Calculated properties

## fluorite-type PtSn2 [Fm-3m], +2.25% shear strain between [110] and [001]
HSE06 hybrid DFT results
density of states within about 0.2 eV of the Fermi energy: 0.273 states/eV per atom
mean carrier speed at the Fermi energy: 10.47 10⁵ m/s
strain energy per atom: 1.327 meV atom⁻¹
stress in shear: 0.821 GPa

## trigonal In6GaAlN8 [P3m1], +2.4% biaxial strain in the (0001) plane
GGA-PBEsol results
strain energy per atom: 13.65 meV atom⁻¹
mean in-plane normal stress in the tension-positive convention: 6.332 GPa

## monoclinic LiAg3Cd2Ge2S4Se4 [C2]
HSE06 hybrid DFT results
E_form: -0.54 eV atom⁻¹

## monoclinic BaSiSb2O8 [C2/m]
RPA@r²SCAN results
E_form: -2.04 eV atom⁻¹

## hexagonal Au5Cu [P-62m]
DFT-LDA results
density of states within about 0.2 eV of the Fermi energy: 0.294 states/eV per atom

## orthorhombic barium orthothiosilicate [Ama2]
DSH results
calculated min. direct gap: 5.084 eV

## tetragonal MnFe4Co4Ni [P4mm], -3% uniaxial strain along [110]
r2SCAN meta-GGA results
magnetic moment per atom: 2.12 Bohr magnetons per atom

## trigonal HgZnTe2 [P3m1]
LC-ωPBE results
calculated min. direct gap: 5.126 eV